LaSO in Cmce, #64, (110) slab, 5.4 Å slab by r2SCAN => electron affinity χ 1.7 eV
ordered GaP₀.₂As₀.₄Sb₀.₄ in Imm2, #44, (100) slab, 8.3 Å slab by PET-MAD-S 1.6 (machine-learned potential) => surface energy per unit area 0.6 J/m2
ordered In₀.₇₅Ga₀.₂₅Se₀.₇₅S₀.₂₅ in P3m1, #156, substitutional cadmium impurity at the indium site (CdIn) (site 1 of 3), biaxially strained by +3% in the ordered crystal's own (0001) plane, 1 out of 12 by PBE+D3(BJ) => computed E_gap (HOMO-LUMO) 0.000 eV
ordered Na₂NiAl₀.₅Ga₀.₅F₇ in C2/m, #12 by optB88-vdW (remark: not the ground state; doubtful: it includes the strain energy of another functional's geometry) => formation energy -2.8 eV/atom
kyanite (Al2SiO5) in P-1, Ge substituting for Al (site 3 of 4), 1 in 8 by PBEsol+D3 (remark: doubtful) => M_tot per cell 0.500 μ_B, largest atomic spin magnetic moment 0.180 μ_B
ordered Sn₀.₁₈₇₅Si₀.₁₈₇₅Ge₀.₆₂₅ in Imm2, #44 by PBEsol (remark: doubtful: it includes the strain energy of another functional's geometry) => mixing enthalpy with respect to Amm2 Sn₃Ge₅ and Amm2 Si₃Ge₅ 16.31 meV per atom
hafnium tin sulfide HfSnS₄ in Imma, #74 by PBE => conduction-band effective mass 0.19 m₀
ordered Al₀.₅In₀.₅N in R3m, #160 by PET-MAD-S 1.6+D3(BJ) (machine-learned potential) => average volume per atom 13 Å³ per atom
indium gallium oxide InGaO₃ in Cm, #8, substitutional silicon impurity at the indium site (SiIn) (6-fold site), 1-in-6 replacement by r2SCAN (remark: doubtful: it includes the strain energy of another functional's geometry) => substitution energy E_sub -1.5 eV
tantalum molybdenum nitride TaMoN₂ in P3̄m1, #164, substitutional carbon impurity at the nitrogen site (CN), dopant: C, 12.5% by PBE => lattice parameter a 2.909 Å, lattice parameter c 5.779 Å, mean dopant–neighbour distance over the 6 closest atoms 2.198 Å, atomic volume change ΔΩ/Ω0 0.738 %
ordered Ge₁.₅Si₁.₅N₄ in P6̄, #174 by GLLB-SC => computed maximum bandgap in the neighbourhood of the Fermi energy 5.147 eV, computed E_gap (HOMO-LUMO) 5.147 eV
FeB-type TiSi by r²SCAN+SOC (remark: doubtful: the average over energy may be far from the value at the Fermi level itself, and can even change the other way) => density of states N(E) averaged over approximately EF ± 0.4 eV 0.379 states/eV per atom
ordered AlAs₀.₅Sb₀.₅ in R3m, #160, (112̄0) slab, 4.2 Å slab by r2SCAN => computed energy gap 2.0 eV
ordered Hf₀.₂₅Zr₀.₅Ti₀.₂₅N in P2/m, #10, substitutional tungsten impurity at the zirconium site (WZr) (site 2 of 2), 25% W-doped, biaxial ε∥ = +1.2% in (001) (parent hex. {0001}) by PBEsol => lattice parameter a 5.372 Å, lattice parameter b 3.195 Å, lattice parameter c 5.515 Å, mean dopant–neighbour distance over the 6 closest atoms 2.259 Å, atomic volume change ΔΩ/Ω0 -1.192 %
TaTiCN in R3m, #160, neutral vacant nitrogen site (VN), 28-atom supercell, referenced to the pure elements by PBEsol => defect formation enthalpy ΔHf 2.2 eV
MoP in P-6m2, (11-20) surface, 6.4 Å film by PBEsol => surface energy per unit area 2.6 J/m2